First-principles data

formula  space group  system  functional  remark  result  lab value
orthorhombic Ti3GeO8  Cmmm  -  r2SCAN+rVV10  -  magnetization M 0.00 Bohr magnetons per atom  -
monoclinic Na7Cd5  C2/m  (112) slab  r2SCAN+rVV10  -  work function Φ 2.73 eV  -
monoclinic K2MoO4 (potassium molybdate)  C2/m  -  AMSET without the carriers' screening of phonons (r2SCAN's bands fitted to HSE06's, with spin-orbit coupling)  -  Fröhlich scattering fraction for electrons in the impurity-free crystal at 900 K 99 %; AMSET n-type PF_best/PF_worst at 900 K and the optimal doping for the best axis 6.3; AMSET-calculated best-axis power factor (PF) at 900 K, maximized over electron concentration 0.4 μW/(cm K²); electrical conductivity at an electron concentration of 10¹⁹ cm⁻³ and 900 K (AMSET) 0.00 S/cm; electron mobility at n = 10¹⁹ cm⁻³ and 900 K (AMSET) 0.0 cm²/(V s)  -
Sr3TiRuO7  I4mm  -  r2SCAN+U  the magnetic order is undecided  maximum local moment m_max 1.10 μB; magnetisation μ0M 0.15 T; abs((N_↑ − N_↓)/(N_↑ + N_↓)) at EF 98 %; magnetic energy difference ΔE = E_other − EFM (lowest-energy other order) 0.0 meV per magnetic atom  -
trigonal Sc2TaCo3  P-3m1  -  r2SCAN+rVV10  -  formation energy per atom -0.29 eV per atom  -
monoclinic CaAl2O4 (monocalcium aluminate)  P21/m  -  DFT-r2SCAN  -  theoretical density 3.63 g/cm^3; ΔE vs. competing phases -11 meV/atom; cohesion energy 6.27 eV per atom  CaAl2O4 (P21/c): density = 2.98 g/cm³
cubic Ho2Sn2O7 (holmium stannate)  Fd-3m  -  DFT-HSE06  -  HSE06 BTE lattice thermal conductivity κL in the best-conducting direction at 300 K 2.77 W m⁻¹ K⁻¹  -
orthorhombic Sc3HfO4  Cmmm  start: r²SCAN  G0W0 from r2SCAN  -  τe at 2 eV (G₀W₀) 3.5 fs; hot-electron inelastic mean free path at 2 eV calculated with G0W0 1.4 nm; hot-hole lifetime at 2 eV (G0W0) 3.2 fs; hole λ_inel (2 eV, G₀W₀) 2.2 nm; hot-electron inelastic mean free path at 5 eV calculated with G0W0 0.4 nm  -
monoclinic CdV2O6 (cadmium metavanadate)  C2/m  -  DFT-HSE06  without LO-TO splitting  ω_max(Γ) 1041 cm^-1  -
monoclinic Ta6Nb5  C2/m  -  r2SCAN+rVV10, from the optical spectrum  -  Drude plasma frequency 7.17 eV  -
rhombohedral Y3AlO6  R-3  -  G0W0 from r2SCAN (with r2SCAN's spin-orbit coupling added)  -  calculated minimum direct band gap (G0W0+SOC) 7.29 eV; lowest direct bandgap relative to the fundamental bandgap (one-shot GW with spin-orbit interaction) 0.24 eV  -
hexagonal barium titanate  -  -  DFT-r2SCAN  -  theoretical density 5.86 g/cm^3; ΔE vs. competing phases 8 meV/atom; cohesion energy 6.45 eV per atom  density = 5.806 g/cm³ (hexagonal)
orthorhombic Ca2In3Sn3  Pmmm  -  DFT-r2SCAN  -  magnetization M 0.00 Bohr magnetons per atom  -
tetragonal KGdS4  P4/nbm  temperature: 300  DFT-HSE06  -  relative contribution of four-phonon processes to the scattering of heat-carrying modes at 300 K, from the Boltzmann transport equation with HSE06 8.7 %; phonon mean free path at 50% cumulative lattice thermal conductivity at 300 K (BTE, HSE06) 25.2 nm  -
monoclinic In2Sn  C2/m  -  vdW-DF3-opt2  -  calculated bandgap 0.00 eV  -
triclinic GeSiTe3  P-1  -  r2SCAN+rVV10  -  formation energy per atom -0.03 eV per atom  -